DFT results

Ag2BiGaO4 (space group P-3m1) was studied in r2SCAN meta-GGA, where its electron effective mass equals 0.39 m0. Within HSE06 hybrid DFT, triclinic Br5Cs3RbTl (space group P1) (remark: doubtful) is found to have an electron effective mass of 0.74 m0.